Simulation summary

Calculations on [CoI(H2O)5]⁺ in aqueous solution (octahedral, quartet) with ωB97M-V/SMD//B3LYP-D4 with no outer waters yield a Co–I Wiberg bond index of 0.29, a minimum cobalt–water Wiberg bond index of 0.13 and a highest WBI among the Co–H2O bonds of 0.16.